1. unpassivated GaP(110) surface, etch step (*P)2(*PH)GaCl → the surface without it + GaCl(g) (GaCl leaving; once the site has reacted with 1 HCl), 1.25 nm² surface cell: r2SCAN+rVV10 (remark: a structure isn't fully relaxed; it's only for a move to another site; its electronic state is in doubt; the saddle may be that of another motion) length of the shortest of 3 scissile Ga-P bonds in the transition-state geometry 2.94 angstrom, length of the longest of 3 scissile Ga-P bonds in the transition-state geometry 5.16 angstrom, lower bound on ν‡, the imaginary frequency at the saddle point 186 cm⁻¹